| crystal | space group | functional | net moment [μB/atom] |
|---|---|---|---|
| KAl₆O₂N₅ | P4̄m2 | r²SCAN+rVV10 | 0.00 |
| Sr₆MgHf(BO₃)₆ | R3̄ | HSE | 0.00 |